chlorinated monoclinic HfO2(-111), with 2.3 terminal Cl and 6.9 bridging Cl per nm², reaction Cl* + aniline → NHPh* + HCl, 1.31 nm² cell, gas at 10 Pa | transition-state theory on HSE06-D3(BJ)//r²SCAN+rVV10 (remark: r2SCAN+rVV10 missed its lab check on sticking probabilities; a lower path may exist; includes the strain of a crowded layer; the saddle may be that of another motion) | log10 of the site-normalized net reaction rate in s⁻¹ at 150 °C, with competing channels neglected: -10.6 | log10 of the site-normalized net reaction rate in s⁻¹ at 250 °C, with competing channels neglected: -8.9 | log10 of the site-normalized net reaction rate in s⁻¹ at 350 °C, with competing channels neglected: -7.7 | log10 of the site-normalized net reaction rate in s⁻¹ at 450 °C, with competing channels neglected: -6.9
pristine Cu(111), reaction Ru(EtCp)2 → Ru(EtCp)* + EtCp* (Ru(EtCp)2 = bis(ethylcyclopentadienyl)ruthenium) at a full inhibitor layer of 1-hexene (bound by BuCHCH2 → C6H11* + ½ H2; 2.7 per nm²), less one molecule per cell,, 1.48 nm² cell, gas at 10 Pa | transition-state theory on optB88-vdW//r²SCAN+rVV10 (remark: not checked against measurements; from a constrained structure, not a true saddle; the inhibitors move aside, over an unknown barrier; the product can fall back, so it assumes a further step that takes 1 s; with estimated vibrations) | log10 of the site-normalized net reaction rate in s⁻¹ at 150 °C, with competing channels neglected: -21.8 | log10 of the site-normalized net reaction rate in s⁻¹ at 250 °C, with competing channels neglected: -18.9 | log10 of the site-normalized net reaction rate in s⁻¹ at 350 °C, with competing channels neglected: -17.9
dried amorphous SiO2, with strained, exposed Si and 1.4 free OH per nm², reaction [C6H5N]H* + Ru(EtCp)2 → [C6H5N]Ru(EtCp)* + EtCpH (Ru(EtCp)2 = bis(ethylcyclopentadienyl)ruthenium) at a full inhibitor layer of aniline (bound by aniline → C6H6N* + H*; 1.4 per nm²), less one molecule per cell,, 1.45 nm² cell, gas at 10 Pa | transition-state theory on optB88-vdW//r²SCAN+rVV10 (remark: not checked against measurements; crowded by its periodic images; one patch of a glass that a learned potential made; the slab has a lower form; with estimated vibrations) | log10 of the site-normalized net reaction rate in s⁻¹ at 150 °C, with competing channels neglected: -23.7 | log10 of the site-normalized net reaction rate in s⁻¹ at 250 °C, with competing channels neglected: -18.8 | log10 of the site-normalized net reaction rate in s⁻¹ at 350 °C, with competing channels neglected: -16.3
pristine Ru(0001), reaction [C8H17S]* + Ru(tmm)(CO)3 → [C8H17S]Ru(tmm)(CO)2* + CO (Ru(tmm)(CO)3 = tricarbonyl(trimethylenemethane)ruthenium) at a full inhibitor layer of 1-octanethiol (bound by OctSH → C8H17S* + ½ H2; 5.7 per nm²), less one molecule per cell,, 1.57 nm² cell, gas at 10 Pa | transition-state theory on r²SCAN+rVV10 (remark: not checked against measurements; from a constrained structure, not a true saddle; the reference layer relaxed to a lower form; the top may be a constrained point on the way into the layer; with estimated vibrations) | log10 of the site-normalized net reaction rate in s⁻¹ at 150 °C, with competing channels neglected: -13.5 | log10 of the site-normalized net reaction rate in s⁻¹ at 250 °C, with competing channels neglected: -11.3 | log10 of the site-normalized net reaction rate in s⁻¹ at 350 °C, with competing channels neglected: -9.7
pristine W(110), reaction SiH3(NiPr2) → SiH3* + NiPr2* (SiH3(NiPr2) = (diisopropylamino)silane) at a full inhibitor layer of butanethiol (bound by BuSH → C4H9S* + ½ H2; 6.1 per nm²), less one molecule per cell,, 1.48 nm² cell, gas at 10 Pa | transition-state theory on rev-vdW-DF2//r²SCAN+rVV10 (remark: not checked against measurements; from a constrained structure, not a true saddle; the final products' energy is unknown; the reference layer relaxed to a lower form; with estimated vibrations) | log10 of the site-normalized net reaction rate in s⁻¹ at 150 °C, with competing channels neglected: -47.6 | log10 of the site-normalized net reaction rate in s⁻¹ at 250 °C, with competing channels neglected: -38.8 | log10 of the site-normalized net reaction rate in s⁻¹ at 350 °C, with competing channels neglected: -32.8
β-Si3N4(0001) with 6.0 OH and 6.0 NH per nm², carrying the product of O-H* + Ru(acac)2(CO)2 → O-Ru(acac)(CO)2* + Hacac, reaction Ru(acac)(CO)2* + H2 → RuH(CO)2* + Hacac, 1.50 nm² cell, gas at 10 Pa | transition-state theory on ωB97M-V//r²SCAN+rVV10 (remark: not checked against measurements; the precursor's own reaction is doubtful; the slab has a lower form) | log10 of the site-normalized net reaction rate in s⁻¹ at 150 °C, with competing channels neglected: -4.4 | log10 of the site-normalized net reaction rate in s⁻¹ at 250 °C, with competing channels neglected: -3.1 | log10 of the site-normalized net reaction rate in s⁻¹ at 350 °C, with competing channels neglected: -2.3 | log10 of the site-normalized net reaction rate in s⁻¹ at 450 °C, with competing channels neglected: -1.6
pristine Mo(110), reaction [C6H13S]* + MoO2Cl2 → Cl* + [C6H13S]MoO2Cl* at a full inhibitor layer of hexanethiol (bound by HexSH → C6H13S* + ½ H2; 5.9 per nm²), less one molecule per cell,, 1.54 nm² cell, gas at 10 Pa | transition-state theory on rev-vdW-DF2//r²SCAN+rVV10 (remark: not checked against measurements; from a constrained structure, not a true saddle; other bonds change too; the adsorbed precursor is ionized, so this holds only at about one per cell; the reference layer relaxed to a lower form; the top may be a constrained point on the way into the layer; with estimated vibrations) | log10 of the site-normalized net reaction rate in s⁻¹ at 250 °C, with competing channels neglected: -6.1 | log10 of the site-normalized net reaction rate in s⁻¹ at 400 °C, with competing channels neglected: -4.9 | log10 of the site-normalized net reaction rate in s⁻¹ at 550 °C, with competing channels neglected: -4.0
TiN(100) (clean surface), reaction [C11H19O2]* + Mo(CO)6 → [C11H19O2]Mo(CO)5* + CO at a full inhibitor layer of 2,2,6,6-tetramethyl-3,5-heptanedione (enol) (bound by Hthd → C11H19O2* + ½ H2; 1.7 per nm²), less one molecule per cell,, 1.78 nm² cell, gas at 10 Pa | transition-state theory on rev-vdW-DF2//r²SCAN+rVV10 (remark: not checked against measurements; a lower path may exist; from a constrained structure, not a true saddle; its electronic state is in doubt; the final products' energy is unknown; with estimated vibrations) | log10 of the site-normalized net reaction rate in s⁻¹ at 150 °C, with competing channels neglected: -34.9 | log10 of the site-normalized net reaction rate in s⁻¹ at 250 °C, with competing channels neglected: -28.6 | log10 of the site-normalized net reaction rate in s⁻¹ at 350 °C, with competing channels neglected: -24.3
amorphous Al₂O₃ surface bearing 7.2 OH groups per nm², reaction SiH3Cl → SiH3* + Cl* (with one of the surface's OH pulled off it and onto the Si in the product's settled form, so that the unit has no bond to the surface), 1.11 nm² cell, gas at 10 Pa | transition-state theory on r²SCAN+rVV10 (remark: this method missed its lab check on sticking probabilities; a lower path may exist; a product has no bond to the surface, and might desorb; includes a surface proton's move; one patch of a glass that a learned potential made; the product can fall back, so it assumes a further step that takes 1 s; the slab has a lower form; with estimated vibrations) | log10 of the site-normalized net reaction rate in s⁻¹ at 150 °C, with competing channels neglected: -3.9 | log10 of the site-normalized net reaction rate in s⁻¹ at 250 °C, with competing channels neglected: -4.0 | log10 of the site-normalized net reaction rate in s⁻¹ at 350 °C, with competing channels neglected: -5.5 | log10 of the site-normalized net reaction rate in s⁻¹ at 450 °C, with competing channels neglected: -6.6